Formula  Space group  System  observed  Theory  Remark  Result
WFe4  I4/m  -  -  DFT (r2SCAN)  doubtful  calculated density 12.11 g/cm3; mean nearest-neighbour distance 2.392 angstrom; unit-cell parameter a 5.635 angstrom; lattice parameter c 3.516 angstrom; average of the 12 shortest interatomic distances from the Fe site 2.504 angstrom
Cs2AgBr7  I4/mmm  -  -  hybrid DFT (HSE06)  -  calculated density 3.995 g/cm3; mean nearest-neighbour distance 2.811 angstrom; unit-cell parameter a 8.187 angstrom; lattice parameter c 11.57 angstrom; average of the 12 shortest interatomic distances from the Cs site 4.113 angstrom
Rh7Au2  P-31m  -  -  DFT-PBEsol  -  calculated density 14.41 g/cm3; mean nearest-neighbour distance 2.652 angstrom; unit-cell parameter a 4.721 angstrom; lattice parameter c 6.655 angstrom; average of the 12 shortest interatomic distances from the Rh site 2.716 angstrom
La4PdIrSn8  Cm  -  -  DFT (r2SCAN)  -  calculated density 7.834 g/cm3; mean nearest-neighbour distance 2.879 angstrom; unit-cell parameter a 9.183 angstrom; b lattice parameter 9.146 angstrom; lattice parameter c 9.391 angstrom; ∠(a, c) of the conventional cell 104.2 °
ordered Hf0.25Ti0.75O2  P422  -  -  hybrid DFT (HSE06)  -  calculated density 6.357 g/cm3; mean nearest-neighbour distance 1.905 angstrom; unit-cell parameter a 4.947 angstrom; lattice parameter c 4.804 angstrom; average distance from the Ti site to its first coordination shell 1.982 angstrom
BaHOI  P63mc  -  -  DFT (r2SCAN)  -  calculated density 4.409 g/cm3; mean nearest-neighbour distance 1.973 angstrom; unit-cell parameter a 4.527 angstrom; lattice parameter c 11.93 angstrom; average distance from the O site to its first coordination shell 0.972 angstrom
YPd2Zn  Pmma  -  -  DFT (r2SCAN)  -  calculated density 8.097 g/cm3; mean nearest-neighbour distance 2.617 angstrom; unit-cell parameter a 5.444 angstrom; b lattice parameter 4.345 angstrom; lattice parameter c 6.366 angstrom; average distance from the Pd site to its first coordination shell 2.832 angstrom
Bi4P2Se3  P-3m1  -  -  HSE06+D3  -  calculated density 7.794 g/cm3; mean nearest-neighbour distance 2.839 angstrom; unit-cell parameter a 4.096 angstrom; lattice parameter c 16.64 angstrom; average of the 6 shortest interatomic distances from the P site 2.910 angstrom
A-type Dy2O3  -  -  Dy2O3 (bcc, Ia-3): density 8.15 g/cm³  DFT-PBEsol  -  calculated density 9.363 g/cm3; mean nearest-neighbour distance 2.262 angstrom; unit-cell parameter a 3.647 angstrom; lattice parameter c 5.742 angstrom; average of the 7 shortest interatomic distances from the Dy site 2.356 angstrom
KNaCeCl6  Cm  -  -  DFT-PBEsol  -  calculated density 2.570 g/cm3; mean nearest-neighbour distance 2.674 angstrom; unit-cell parameter a 12.31 angstrom; b lattice parameter 7.324 angstrom; lattice parameter c 7.088 angstrom; ∠(a, c) of the conventional cell 123.0 °
PbAs2O6  P-31m  -  density 6.42 g/cm³ (288 K), a = 4.87, c = 5.49 Å (PbSb2O6 type)  hybrid DFT (HSE06)  -  calculated density 6.576 g/cm3; mean nearest-neighbour distance 1.915 angstrom; unit-cell parameter a 4.881 angstrom; lattice parameter c 5.544 angstrom; average of the 6 shortest interatomic distances from the As site 1.835 angstrom
CeIr3B  Pm-3m  -1.6% equibiaxial strain in (001)  -  DFT-PBEsol  -  calculated density 16.35 g/cm3; mean nearest-neighbour distance 2.262 angstrom; shortest bond length from B to its first coordination sphere 2.077 angstrom; distance from boron to the furthest atom in its first coordination sphere 2.141 angstrom; lattice strain Δd/d_0 of the (001) planes 1.431 %
Sc2FeIr2CoAl2  P-4m2  -  -  DFT-PBEsol  -  calculated density 9.576 g/cm3; mean nearest-neighbour distance 2.622 angstrom; unit-cell parameter a 4.289 angstrom; lattice parameter c 6.063 angstrom; average of the 8 shortest interatomic distances from the Sc site 2.626 angstrom
tetragonal Cd3P2  -  -  density 5.6 g/cm³ (300 K, X-ray), a = 8.746 Å (tetragonal, 300 K)  DFT-PBEsol  -  calculated density 5.704 g/cm3; mean nearest-neighbour distance 2.538 angstrom; unit-cell parameter a 8.718 angstrom; lattice parameter c 12.23 angstrom; average distance from the Cd site to its first coordination shell 2.605 angstrom
Ca2SrCuO4  Cmmm  -  -  DFT (r2SCAN)  -  calculated density 4.260 g/cm3; mean nearest-neighbour distance 2.156 angstrom; unit-cell parameter a 6.280 angstrom; b lattice parameter 8.136 angstrom; lattice parameter c 4.506 angstrom; average of the 4 shortest interatomic distances from the Sr site 2.269 angstrom
Li2ZrF6  P-31m  -  a = 4.973, c = 4.658 Å (hexagonal)  DFT (r2SCAN)  -  calculated density 3.692 g/cm3; mean nearest-neighbour distance 2.007 angstrom; unit-cell parameter a 4.951 angstrom; lattice parameter c 4.641 angstrom; average of the 6 shortest interatomic distances from the Zr site 2.024 angstrom
ZnAl2B6  P63/mmc  -  -  DFT (r2SCAN)  -  calculated density 3.937 g/cm3; mean nearest-neighbour distance 1.954 angstrom; unit-cell parameter a 5.222 angstrom; lattice parameter c 6.579 angstrom
Y4BiS3  I4/mmm  -  -  DFT (r2SCAN)  -  calculated density 5.723 g/cm3; mean nearest-neighbour distance 2.800 angstrom; unit-cell parameter a 5.786 angstrom; lattice parameter c 11.45 angstrom; average of the 6 shortest interatomic distances from the Bi site 2.943 angstrom
MgV2O6  P-31m  -  -  DFT (r2SCAN)  -  calculated density 4.060 g/cm3; mean nearest-neighbour distance 1.892 angstrom; unit-cell parameter a 4.838 angstrom; lattice parameter c 4.483 angstrom; average of the 6 shortest interatomic distances from the Mg site 2.111 angstrom
rocksalt CsF  Fm-3m  -  density 4.64 g/cm³ (single crystal), a = 6.02 Å (NaCl structure, 293 K)  DFT (r2SCAN)  -  calculated density 4.638 g/cm3; mean nearest-neighbour distance 3.007 angstrom; unit-cell parameter a 6.014 angstrom; average of the 6 shortest interatomic distances from the Cs site 3.007 angstrom
Mo3VS2Se6  P3m1  -  -  rev-vdW-DF2  -  calculated density 6.233 g/cm3; mean nearest-neighbour distance 2.494 angstrom; unit-cell parameter a 3.264 angstrom; lattice parameter c 25.31 angstrom; average of the 6 shortest interatomic distances from the Mo site 2.536 angstrom
LiCu2F4  Fd-3m  -  -  DFT (r2SCAN)  -  calculated density 4.420 g/cm3; mean nearest-neighbour distance 1.966 angstrom; unit-cell parameter a 8.578 angstrom; average of the 6 shortest interatomic distances from the Cu site 2.117 angstrom
Hf4Ni  Ibam  -  -  DFT-PBEsol  -  calculated density 13.28 g/cm3; mean nearest-neighbour distance 2.687 angstrom; unit-cell parameter a 5.833 angstrom; b lattice parameter 13.08 angstrom; lattice parameter c 5.067 angstrom; average of the 10 shortest interatomic distances from the Ni site 2.687 angstrom
Sr2UPbO6  Fm-3m  -  -  DFT-PBEsol  -  calculated density 6.923 g/cm3; mean nearest-neighbour distance 2.302 angstrom; unit-cell parameter a 8.825 angstrom; average of the 6 shortest interatomic distances from the Pb site 2.352 angstrom